DFT results

Au monomer on Ni(100) | RPBE | shortest distance to an Ni atom at the most stable adsorption site 2.61 Å | elevation above the unadsorbed surface's outermost atom at the energetically lowest site 1.90 Å | Bader charge q in the most favorable site -0.33 e | adatom local spin magnetic moment, magnitude, by Hirshfeld analysis at the energetically most favourable site 0.06 Bohr magnetons